First-principles data

## (100)-oriented Li2ZnSiTe4 surface in I-42m, No. 121
DFT (r2SCAN) results
specific surface energy: 0.4 J m⁻²